Computed values

| compound | space group | functional | average of the 4 shortest interatomic distances from the Ag site [Å] |
|---|---|---|---|
| AgH2K | C2/m, No. 12 | DFT-PBEsol | 1.894 |
| Ag4KNb2S8Tl | Pm, No. 6 | DFT-PBEsol | 2.502 |